{"formula": "La0.5Bi1.5O2Te", "sg": "I4/mmm", "case": "configurationally random alloy", "xc": "r²SCAN", "ΔE_mix [meV per atom]": 5.4, "regular-solution interaction parameter [eV per shared site]": 0.072, "mass per unit volume [g/cc]": 8.63, "deviation from Vegard's law, (V − V_Vegard)/V_Vegard [%]": 0.1}
{"formula": "Zn0.633Pd0.367S", "sg": "F-43m", "case": "random alloy", "xc": "r²SCAN", "remark": "The cell didn't keep the structure that is given, since its atoms lie 0.35 Å (rms) from their sites and it was strained by 6%, so its values are those of a distorted form", "ΔE_mix [meV per atom]": 64.1, "regular-solution interaction parameter [eV per shared site]": 0.552, "net spin magnetization [μ_B/atom]": 0.00, "mass per unit volume [g/cc]": 4.89, "deviation from Vegard's law, (V − V_Vegard)/V_Vegard [%]": -1.7}
{"formula": "Fe0.5Zn0.5V2O4", "sg": "I4_1/a", "case": "configurationally random alloy", "xc": "r2SCAN+U", "ΔE_mix [meV per atom]": 2.5, "regular-solution interaction parameter [eV per shared site]": 0.071, "mass per unit volume [g/cc]": 5.00, "deviation from Vegard's law, (V − V_Vegard)/V_Vegard [%]": 0.1}